{"formula": "sixfold-coordinated site on ScF3(100)", "case": "reaction Sc* + 3 F* + 2 NH3(g) → Sc vacancy + ScF3(NH3)2(g) at a top Sc atom (originally bonded to 6 F), 1.62 nm² surface cell", "xc": "rev-vdW-DF2//r2SCAN+rVV10", "remark": "not checked against measurements; includes a rearrangement of the surface; the vacancy's form may be peculiar to r2SCAN+rVV10", "overall reaction energy per atom removed [eV]": 1.96}